Simulation summary

tetragonal BaCdSbP (P4/nmm), wavelength: 633, thickness: 10 / GGA-PBEsol / chroma C*: 6 / planar-surface α_s: 54 % / visible light transmittance of a 10 nm thick film: 42 % / hyperbolic bandwidth: 1.02 eV
hexagonal Sr2Pt2SiP (P-6m2), wavelength: 633, thickness: 10 / r²SCAN / chroma C*: 4 / planar-surface α_s: 43 % / visible light transmittance of a 10 nm thick film: 53 % / hyperbolic bandwidth: 1.27 eV